According to AM05, FeRuAg₂O₈ (I4̄, No. 82) has a magnetic moment of 0.11 μB/atom.